Simulation summary

Formula, Symmetry, Theory, Voigt–Reuss–Hill shear modulus [GPa], Isotropic Young's modulus in the Voigt–Reuss–Hill (VRH) scheme [GPa], C11 [GPa], C12 [GPa], C13 [GPa], C33 [GPa]
BaCaCu, "I4mm, tetragonal", PET-OMAD-S (machine-learned potential), 11.25, 28.71, 44.79, 10.80, 11.45, 36.23